Within r2SCAN meta-GGA, Te3I2 (C2/m) is found to have a principal EFG component Vzz at I of 112.72 10²¹ V/m², an asymmetry parameter of the electric field gradient at the iodine site of 0.01 and a ¹²⁷I NQR frequency ν2 (±3/2 ↔ ±5/2) of 562.6 MHz.

Within r2SCAN meta-GGA, DyTi2O5 (Pbam) is found to have a mean atomic volume of 11.5 Å³ per atom.

Within derived from G₀W₀@r²SCAN (with r²SCAN's spin-orbit coupling added), chalcopyrite MgSnP2 is found to have a computed absolute deviation of the G0W0 bandgap with spin-orbit coupling from 1.7 eV of 0.68 eV.

Within r²SCAN+rVV10, NbTeSe (P3m1) is found to have a density of 6.77 g/cc, an energy relative to competing phases of 59 meV per atom, a crystal binding energy relative to isolated atoms of 4.72 eV atom⁻¹ and an electronic DOS g(EF) of 0.71 per eV per atom.

KMn2PSe (Cmcm) was studied in r²SCAN+rVV10, where its formation energy from the elements equals -0.91 eV atom⁻¹.

Within HSE06 with spin-orbit coupling, TlBS2 (R-3m) is found to have a difference between the direct and fundamental band gaps (HSE06+SOC) of 0.16 eV and a SOC-induced band gap narrowing (HSE06) of 0.10 eV.

RbTi2O2F5 (Pmm2) was studied in r2SCAN meta-GGA, where its computed Kane energy EP of the lowest direct interband transition equals 0.00 eV.

Na2AgSb (Cmcm) was studied in r²SCAN+rVV10, where its lowest principal lattice thermal conductivity at 300 K from the phonon Boltzmann equation with r2SCAN force constants equals 1.14 W/(m·K), its relative coherence contribution to the lattice thermal conductivity at 300 K (dispersion-corrected r2SCAN) equals 8 %, its mean relative phonon linewidth at 300 K (dispersion-corrected r2SCAN) equals 3.8 %, its κph anisotropy ratio (max/min, 300 K, r2SCAN-BTE) equals 1.64, its phonon mean-free-path at a normalised accumulated thermal conductivity of 0.5 at 300 K (Peierls–Boltzmann equation, r²SCAN) equals 20.7 nm and its mean κ_lat at 300 K with no phonon–isotope scattering (r2SCAN phonon BTE) equals 1.41 W/(m·K).

Within r²SCAN+rVV10, CsCu6P2 (P4/mmm) is found to have a density of 6.08 g/cc, an energy relative to competing phases of 17 meV per atom, a crystal binding energy relative to isolated atoms of 3.81 eV atom⁻¹ and an electronic DOS g(EF) of 0.33 per eV per atom.

CaBe2N2 (I4/mcm) was studied in a fit to the RPA's screening (on r²SCAN's bands), where its screening wave vector equals 1.38 Å⁻¹.

Within r2SCAN meta-GGA, Cu3S2 (Pn-3m) is found to have a total magnetic moment per atom of 0.00 μB per atom.

Li2SrGeO4 (Pmn21) was studied in r2SCAN meta-GGA, where its mean atomic volume equals 12.2 Å³ per atom.

WReC (P3m1) was studied in r2SCAN meta-GGA, where its density equals 17.52 g/cc, its energy relative to competing phases equals 419 meV per atom, its crystal binding energy relative to isolated atoms equals 7.41 eV atom⁻¹ and its electronic DOS g(EF) equals 0.60 per eV per atom.

HfS3 (P21/m) was studied in r²SCAN+D4, where its total magnetic moment per atom equals 0.00 μB per atom.

CsK2As (Fm-3m) (temperature: 600, doping: 21) was studied in r2SCAN meta-GGA, where its electron transport effective mass at 600 K and a carrier density of 10²¹ cm⁻³ equals 0.45 m₀, its Nv*K* (n-type, n = 10²¹ cm⁻³, T = 600 K) equals 3.3, its peak thermoelectric power factor (PF) for electrons along the most favorable axis at 600 K with a constant relaxation time of 10 fs equals 25.0 μW/(cm K²), its hole conductivity effective mass at p = 10²¹ cm⁻³ and 600 K equals 1.60 m₀, its Fermi surface complexity factor at a hole concentration of 10²¹ cm⁻³ and 600 K equals 4.2 and its best-axis power factor S²σ at optimal hole doping at 600 K for a relaxation time of 10 fs equals 59.4 μW/(cm K²).

NaB3O5 (Cm) was studied in r²SCAN+rVV10, where its density equals 1.93 g/cc and its crystal binding energy relative to isolated atoms equals 6.35 eV atom⁻¹. When (Na2O)0.25(B2O3)0.75 (alloy, amorphous) is measured, the density is 2.266 g/cm³ (annealed glass, batch composition, Archimedes in kerosene).

Within r²SCAN+rVV10, α-V2O5 is found to have an electron band mass of 2.93 m₀.

Zr2N2Se (P63/mmc) (temperature: 300) was studied in Boltzmann equation in PET-MAD, on a structure that the potential relaxed and DFT didn't, where its off-diagonal share of the lattice thermal conductivity at 300 K in an MLIP-based BTE calculation equals 1 %, its 4-phonon scattering normalised by total scattering for heat-transporting modes at 300 K (phonon Boltzmann equation, MLFF) equals 6 % and its phonon mean free path at which the normalized cumulative κL reaches 0.5 (BTE with an MLFF, T = 300 K) equals 35.1 nm.

Within r²SCAN+rVV10, Sc2GeTe (R-3m) is found to have a density of 5.21 g/cc, an energy relative to competing phases of 20 meV per atom, a crystal binding energy relative to isolated atoms of 4.95 eV atom⁻¹ and an electronic DOS g(EF) of 0.14 per eV per atom.

Li2TlLuO4 (P21/m) was studied in r2SCAN meta-GGA, where its formation energy from the elements equals -2.22 eV atom⁻¹.

Within r²SCAN, averaged at 300 K, KZn4AsP2 (R-3m) is found to have an avg. mh* of 0.53 m₀.

Within Boltzmann equation in PET-MAD, on a structure that the potential relaxed and DFT didn't, Ba3In2P4 (C2/c) (temperature: 300) is found to have an average phonon thermal conductivity at 300 K from Boltzmann transport with an ML potential of 1.42 W/(m·K), a κL along the highest-κL direction (BTE, MLIP, 300 K) of 1.58 W/(m·K), a LTC in the most thermally resistive direction at 300 K from the phonon Boltzmann equation with MLIP force constants of 1.25 W/(m·K), an anisotropy factor κ_lat(max)/κ_lat(min) at T = 300 K from the BTE with MLIP force constants of 1.26, an average lattice thermal conductivity without isotope scattering at 300 K from the Boltzmann transport equation with a machine-learned interatomic potential of 1.43 W/(m·K) and a mean frequency-normalised phonon linewidth at 300 K from MLIP-based Boltzmann transport of 2.0 %.

ScMoB2 (Pnma) was studied in r2SCAN meta-GGA, where its mean atomic volume equals 12.0 Å³ per atom.

Within r2SCAN meta-GGA, Ca2Ga2Te (R-3m) is found to have a total magnetic moment per atom of 0.00 μB per atom.